When Ga4AlP4As(100) (Imm2) (t_film = 5.8 Å) is calculated with PBE+D3(BJ), the ionization potential is 5.42 eV.
We ran DFT-PBE on substitutional O on the N site (O_N) in a sheet of BN (1 of 16 replaced) and found that its work function is 1.34 eV.